Compound & Case & Method & Mean internuclear distance r of the bonds taking part in the stretch [Å] & Interatomic force constant along the bond axis, from the Cartesian Hessian [eV/Å²] \\
\hline
α-cristobalite SiO₂(101) slab bearing 4.9 single silanols (≡Si-OH) per square nanometer of surface & band of the O-H stretch of OH bonded to Si (2 modes per cell) at the reacting site before the step O-H* + Si(nPr)Cl3 → O-Si(nPr)Cl2* + HCl, slab model with a cell area of 1.6 nm² & r2SCAN+rVV10 & 0.964 & 48.9 \\